Simulation summary

## tetragonal BaTiO3 (space group P4mm, tetragonal)
r2SCAN results
remark: doubtful: two programs disagree under PBEsol
median photon energy of the optical transitions: 6.931 eV